hybrid DFT (HSE06) gives v_O-Cu_Zn in wurtzite zinc monoxide [#186] (charge 0, spin 1/2, about Cs symmetry, nucleus: Zn with 4 O at 1.96 to 2.00 Å, 3.22 Å from the atom with the most spin, mean of 2 alike) (remark: this charge is never the stable one; the isotropic part lacks core polarization) a ⁶⁷Zn isotropic hyperfine interaction A_iso of -1.63 MHz and a Zn-67 anisotropic HFCC A_dip (A∥ = A_iso + 2A_dip) of -0.25 MHz.